A C atom (in C2H4; bonded to 2 H and C, and to Si of the surface) of reacted C2H4 (inserted into a surface Si-O bond) on amorphous SiO2 with 4.1 OH per nm² (coverage 0.69 per nm²) was studied in r2SCAN on r2SCAN+rVV10 geometries (remark: one small patch, and a learned potential made the glass; the surface is metastable, as it has a lower form; other products may be lower), where its C Bader charge (ground state) equals -0.76 e, its final-state Bader charge of C, including the core-hole charge equals -1.40 e and its core-hole-induced increase in the adsorbate's Bader electron count (overestimates CT) equals 0.30.